| Crystal | Space group | Case | Functional | Remark | Result |
|---|---|---|---|---|---|
| α-BeO | - | Rh<sub>Be</sub> center | r²SCAN | - | Bader charge of the Rh atom in charge state +3 1.72 e; Bader charge of the Rh atom in charge state +2 1.53 e; Bader charge of the Rh atom in charge state +1 1.29 e; Bader charge of the Rh atom in charge state 0 1.01 e; Bader charge of the Rh atom in charge state -1 0.54 e; Bader charge of the Rh atom in charge state -2 -0.09 e |
| YAl3N4 | Cm | Rh on Al's site, an ordered alloy, on the 2a site with 4 N neighbours at a mean 1.95 Å | r²SCAN | this charge state isn't settled | Bader charge of the Rh atom in charge state 0 0.79 e; Bader charge of the Rh atom in charge state -1 0.61 e; Bader charge of the Rh atom in charge state -2 0.24 e |
| tetragonal ordered In<sub>0.5</sub>Al<sub>0.5</sub>P | P-4m2, no. 115 | Rh<sub>Al</sub> center | r²SCAN | - | Bader charge of the Rh atom in charge state +2 0.03 e; Bader charge of the Rh atom in charge state +1 0.05 e |
| triclinic ordered GeSe<sub>0.25</sub>S<sub>0.75</sub> | P-1, no. 2 | Rh<sub>Ge</sub> center, ordered alloy, Wyckoff position 2i with 2 S and 1 Se neighbors at an average distance of 2.48 Å | r2SCAN+rVV10 | this charge state isn't settled | Bader charge of the Rh atom in charge state -1 0.11 e |